{"formula": "HgMg3Se2Te2", "sg": "R3m", "xc": "AK13", "electron effective mass [mₑ]": 0.28}
{"formula": "α-SnS", "sg": "Pnma", "case": "-0.8% biaxial strain in the (001) plane", "xc": "r²SCAN", "electron effective mass [mₑ]": 0.29, "lab value": "unstrained SnS (orthorhombic, Pnma): electron mass = 0.45 m_e (density-of-states)"}
{"formula": "Ga2Te5", "sg": "I4/m", "case": "+3.38% [001]/[100] shear strain", "xc": "PBEsol", "remark": "doubtful", "electron effective mass [mₑ]": 0.15}
{"formula": "Cu2ZnCl4", "sg": "I-42m", "xc": "GFN1-xTB (tight binding)", "electron effective mass [mₑ]": 0.71}
{"formula": "Ag2SrCaMg2Si2N6", "sg": "C2", "xc": "r²SCAN", "electron effective mass [mₑ]": 0.37}
{"formula": "ScOCl", "sg": "Pmmn", "xc": "HSE06+D3(BJ)", "remark": "doubtful", "electron effective mass [mₑ]": 1.42}
{"formula": "Li2YScTe4", "sg": "P2/m", "xc": "PBEsol", "remark": "doubtful", "electron effective mass [mₑ]": 0.42}
{"formula": "Sr2Sc2O5", "sg": "P4/mmm", "case": "lattice fixed to that of Sr2Lu2O5", "xc": "PBEsol", "electron effective mass [mₑ]": 0.77}
{"formula": "Be2Zn3S5", "sg": "R3m", "case": "P = 5 GPa", "xc": "r²SCAN", "electron effective mass [mₑ]": 0.41}
{"formula": "C28H12F4N4O2S2", "sg": "P-1", "case": "P = 4 GPa", "xc": "HSEsol", "remark": "doubtful", "electron effective mass [mₑ]": 1.28}
{"formula": "C6H6AlIO2", "sg": "P-1", "xc": "HSE06+D3", "remark": "doubtful", "electron effective mass [mₑ]": 4.58}
{"formula": "tetragonal KNbO3", "case": "(110) biaxial strain, ε = +1%", "xc": "GLLB-SC", "remark": "doubtful", "electron effective mass [mₑ]": 0.56}